Calculated properties

compound & symmetry & system & experimental value & theory & remark & CBM effective mass [mₑ] \\
\hline
gamma-trisilicon tetranitride & Fd-3m & - & Si3N4 (amorphous): electron mass = 0.5 m_e (film, approximate value) & PBE+D4 & - & 0.39 \\
tetragonal ordered In0.5Sc0.5N & P-4m2 & - & - & LAK & - & 0.29 \\
15R-carborundum & - & +0.5% (0001) biaxial strain & unstrained SiC (15R, R3m): electron mass = 1 m_e & DFT (r2SCAN) & - & 0.35 \\
PbSi2C3 & Imm2 & - & - & PBEsol+D3(BJ) & - & 0.28 \\
cubic ordered Sn0.5Si0.5O2 & F-43m & - & - & DFT (PBE) & - & 0.47 \\
rhombohedral ordered Hf0.2Zr0.8O2 & R-3m & at 5 gigapascals & - & DFT (PBEsol) & - & 0.79 \\
Pd3Nb2S8 & Pbam & - & - & DFT (r2SCAN) & doubtful & 0.75 \\
trigonal ordered W0.75Mo0.25S0.5Se1.5 & P3m1 & uniaxial strain ε = -2.4% along [11-20] & - & PBE+D3(BJ) & doubtful & 0.49 \\